Calculated properties

1. CrCs₂S₂ (Ibam), Br_S, 25% Br doping: GGA-PBE (remark: doubtful) DOS near E_F (about ±0.4 eV) 0.266 states/eV per atom, spin polarisation near the Fermi level 97.62 %
2. As₃In₆PSb₂ (P3m1): GGA-PBEsol DOS near E_F (about ±0.4 eV) 0.483 states/eV per atom